Computed values

- AlGa$_{5}$Te$_{3}$Se$_{3}$, free-standing 2D crystal: PBEsol+D3(BJ) (remark: doubtful: the cell and its end members may not have kept one structure) mixing energy relative to isostructural Al$_{2}$TeSe and Ga$_{2}$TeSe sheets 7.780 meV/atom
- AlGaTeSe, sheet: DFT (LDA) (remark: doubtful: the cell and its end members may not have kept one structure) mixing energy relative to isostructural Al$_{2}$TeSe and Ga$_{2}$TeSe sheets -4.246 meV/atom